Computed values

Within DFT-PBE, H in Rh with 10 ppm Ir at 175 °C and −1.5 GPa (remark: positive pressure is hydrostatic tension) is found to have an activation energy for migration of 0.493 eV and a trap binding energy (E$_B$) of -0.0128 eV.

H in Mo with 10000 ppm Sc at 150 °C was studied in VASP (PBEsol), where its activation energy for migration equals 0.112 eV, its trap binding energy (E$_B$) equals 0.278 eV and its log10 of the effective diffusion coefficient in m² s⁻¹ equals -10.45.

Within DFT-PBE, H in Mo with 1000 ppm Rh at 100 °C is found to have an activation energy for migration of 0.119 eV and a trap binding energy (E$_B$) of 0.254 eV.

Within DFT-PBE, ²H at 530 °C in iridium with 220 parts per million of ruthenium impurity is found to have an activation energy for migration of 0.414 eV and a trap binding energy (E$_B$) of 0.0864 eV.